Within HSE06 ΔSCF on r2SCAN+rVV10 geometries, a surface Hf atom (bonded to 6 O, and to S of the adsorbate; 1.6 Å below the adsorbate-free surface's top heavy atom) beside intact adsorbed thiophene on hydroxylated monoclinic HfO2(-111) surface (2.3 terminal OH/nm², 2.3 bridging OH/nm²) (at a coverage of 0.76/nm²) (remark: its lab check passed, but had no case like this; its calibration, in a metal, may not carry over; less sure for a transition metal in a compound) is found to have a Hf 4f7/2 core ionization energy (relative to the vacuum level of the surface with no adsorbate, calibrated using one experimental peak) of 21.54 eV.